First-principles data

gas-phase dissociation AlMe2(NiPr2) → AlMe(NiPr2) + CH3 by B2GP-PLYP-D3(BJ)//ωB97X-D3(BJ) (remark: not checked against measurements) => BDE at 0 K 3.48 eV
Y-substituted GaN in the layered hexagonal phase, kept flat, with Y at 41.7% cation-site occupancy, fully relaxed, single Ga$_{28}$Y$_{20}$N$_{48}$ SQS by PBEsol (remark: not checked against measurements) => energy above the wurtzite phase 159.7 meV per formula unit
sinoite (Si$_{2}$ON$_{2}$), interstitial phosphorus ($\mathrm{P_{i}}$), under the most favourable growth conditions for the dopant, Δμ_P = 0 eV relative to the elemental phase by r²SCAN with HSE06 band edges (remark: a lower state may be missing; not checked against measurements) => defect formation energy of the +1 charge state for E$_{F}$ at the valence band edge 2.38 eV, defect formation energy of the 0 charge state for E$_{F}$ at the valence band edge 4.89 eV, defect formation energy of the -1 charge state for E$_{F}$ at the valence band edge 8.37 eV, defect formation energy of the -2 charge state for E$_{F}$ at the valence band edge 14.16 eV, formation energy for E$_{F}$ in the middle of the band gap 4.89 eV
gas-phase ion-pair formation e⁻ + ZrEt → Zr⁺ + C2H5⁻ + e⁻ by PBE0-D3(BJ)//ωB97X-D3(BJ) (remark: not checked against measurements; a ground state's spin is unsure; an atom's spin-orbit lowering may be too small) => thermochemical threshold at 0 K 9.19 eV